At the r²SCAN level, a Ga atom (bonded to 4 O; 2.76 Å from the defect) at interstitial H (charge -1; as H on metal; nearest metals In at 1.8 Å, In at 1.9 Å, Zn at 2.6 Å, Ga at 2.8 Å and In at 3.4 Å) in low-density a-InGaZnO4 (ρ = 5.24 g/cm³) (remark: such values missed their lab check; a learned potential made the glass; usually not the lowest form at this charge; includes a lasting rearrangement of the glass; the sign means little, as η is near 1) shows a ⁷¹Ga NMR quadrupolar coupling parameter C_Q of 15.3 MHz and a η (EFG) of 0.91.